{"compound": "GaAl2B2P5", "space_group": "R3m", "method": "HSE06 hybrid DFT", "calculated band gap [eV]": 1.42}
{"compound": "SrPbN2", "space_group": "I-42d", "method": "HSE06 hybrid DFT", "lowest zone-center optical phonon frequency (negative if imaginary) [cm-1]": 98.71}
{"compound": "Pt5Ag", "space_group": "P4/mmm", "method": "PET-OMat-S (machine-learned potential)", "volume [Å3/atom]": 15.9}
{"compound": "ordered Ge0.375Si0.625", "space_group": "P-4m2", "system": "(110) biaxial strain, ε = +1.2%", "method": "Tersoff (force field)", "volume [Å3/atom]": 21.2}
{"compound": "Cu3NbSe2Te2", "space_group": "Cmm2", "method": "DFT-LDA", "calculated band gap [eV]": 0.96}
{"compound": "tristrontium silicate (Sr3SiO5)", "space_group": "P-43m", "method": "GGA-PBEsol", "lowest zone-center optical phonon frequency (negative if imaginary) [cm-1]": 87.74, "average ε∞": 3.320, "orientationally averaged refractive index in the long-wavelength limit": 1.822, "double refraction (ne − no)": 0.000, "measured": "Sr3SiO5 (P4/ncc): refractive index 1.795 (at 589 nm, greatest principal value)"}
{"compound": "ordered BeTe0.75Se0.25", "space_group": "Amm2", "method": "HISS", "calculated min. direct gap [eV]": 3.024}
{"compound": "cadmium sulphide (CdS)", "space_group": "P6_3mc", "method": "GGA-PBEsol", "cell length a [Å]": 4.120, "unit-cell edge length c [Å]": 53.78, "density [g/cm^3]": 4.856, "average nearest-neighbor distance [Å]": 2.522, "minimum first-shell coordination distance d_min of S [Å]": 2.521, "largest S–ligand distance in the first coordination shell [Å]": 2.523, "measured": "CdS (phase not stated): density 4.82 g/cm³ (single crystal, hexagonal, class 6mm)"}
{"compound": "LaPdZnGe2", "space_group": "I-4m2", "system": "(110) biaxial strain, ε = -1%", "method": "PET-MAD-S 1.6 (machine-learned potential)", "volume [Å3/atom]": 19.0}
{"compound": "FeI4", "space_group": "Cmmm", "method": "DFT-LDA", "mean density of states in a window of roughly ±0.4 eV centred on EF [states/eV per atom]": 1.036, "largest local magnetic moment (spin contribution) [Bohr magnetons]": 1.880}
{"compound": "Ga4PAs2Sb", "space_group": "I-4", "method": "HSE06 hybrid DFT", "formation energy [eV/atom]": -0.39}
{"compound": "CsRbAu2Te2Se4", "space_group": "C2", "system": "+0.5% uniaxial strain along [100]", "method": "r2SCAN meta-GGA", "largest Rb–ligand distance in the first coordination shell [Å]": 3.993, "strain averaged over the two transverse directions [%]": -0.161}
{"compound": "PdSiTe", "space_group": "F-43m", "method": "GGA-PBEsol", "volume [Å3/atom]": 20.6}
{"compound": "Ag2ZnSnS2Te2", "space_group": "Fmm2", "method": "r2SCAN meta-GGA", "lowest zone-center optical phonon frequency (negative if imaginary) [cm-1]": 30.36}
{"compound": "Nb2Mo2VCr3C4", "space_group": "I4mm", "method": "AM05", "mean density of states in a window of roughly ±0.4 eV centred on EF [states/eV per atom]": 0.643}
{"compound": "AgCuIn2Te4", "space_group": "I-42m", "system": "(001) biaxial strain, ε = -1%", "method": "N12", "strain energy [meV/atom]": 1.140, "avg. in-plane stress (+ = tension) [GPa]": -0.515}
{"compound": "Nb3TiMo4", "space_group": "P4/mmm", "method": "r2SCAN meta-GGA", "mean density of states in a window of roughly ±0.2 eV centred on EF [states/eV per atom]": 0.911}
{"compound": "AcCuOTe", "space_group": "P4/nmm", "method": "HISS", "calculated band gap [eV]": 2.58}
{"compound": "NaBeP", "space_group": "P4/nmm", "method": "r2SCAN-L", "volume [Å3/atom]": 15.5}
{"compound": "AuAlTe2", "space_group": "I-42d", "method": "HSE06 hybrid DFT", "electron effective mass m* [m₀]": 0.09}
{"compound": "Mg2Si2P2SbAs", "space_group": "P1", "method": "r2SCAN+D4", "remark": "doubtful", "average ε∞": 9.007, "orientationally averaged refractive index in the long-wavelength limit": 3.001}
{"compound": "ordered Mg0.8Cd0.2S", "space_group": "R3m", "method": "PET-MAD-S 1.6 (machine-learned potential)", "formation energy [eV/atom]": -1.50}
{"compound": "CTiV", "space_group": "P3m1", "system": "1 + 1 superlattice", "method": "GFN1-xTB (tight binding)", "volume [Å3/atom]": 11.3}
{"compound": "zinc-blende CdSe", "space_group": "F-43m", "system": "+3% biaxial strain in the (111) plane, other dimensions held", "method": "GGA-PBEsol", "calculated band gap [eV]": 0.30, "measured": "unstrained CdSe (zincblende, F-43m): band gap 1.7 eV (300 K)"}